DFT results

ScMg3Ag2 (Pmc21) was studied in r2SCAN, where its imaginary dielectric function ε2 (interband only) at 0.5 eV equals 117, its imaginary dielectric function ε2 (interband only) at 0.75 eV equals 60, its imaginary dielectric function ε2 (interband only) at 1 eV equals 49, its imaginary dielectric function ε2 (interband only) at 1.25 eV equals 40, its imaginary dielectric function ε2 (interband only) at 1.5 eV equals 27 and its imaginary dielectric function ε2 (interband only) at 2 eV equals 17.

Cu7Sn (Fm-3m) was studied in r2SCAN, where its imaginary dielectric function ε2 (interband only) at 3 eV equals 8.9 and its imaginary dielectric function ε2 (interband only) at 5 eV equals 6.0.